Simulation summary

Cu$_{2}$Cd Laves phase (space group P6$_{3}$/mmc, #194)
functional: r2SCAN
heat of formation: 0.00 eV atom⁻¹
measured: Cu2Cd (MgZn2 type (C14), P63/mmc): formation enthalpy = -6.4 kJ/mol (298 K)

silver bismuth titanium oxide AgBiTi$_{2}$O$_{6}$ (space group R3, #146)
functional: HSE06
heat of formation: -2.16 eV atom⁻¹

Al1 Bi1 O6 Te1 (space group P-31c, #163)
functional: r2SCAN
heat of formation: -1.83 eV atom⁻¹

Br2 Ni1 Pt1 Se2 (space group P-3m1, #164)
functional: r²SCAN+rVV10
heat of formation: -0.56 eV atom⁻¹

C2 Li1 Mg1 O3 Ti2 V1 (space group R3m, #160)
functional: r2SCAN
heat of formation: -2.04 eV atom⁻¹

half-Heusler TiNiGe (space group F-43m, #216)
functional: PBEsol
heat of formation: -0.74 eV atom⁻¹

MgTi10WO24 (space group Immm)
functional: HSE06
heat of formation: -3.04 eV atom⁻¹

Ga1 Ge1 N3 Zn1 (space group P2$_{1}$, #4)
functional: r2SCAN
heat of formation: -0.41 eV atom⁻¹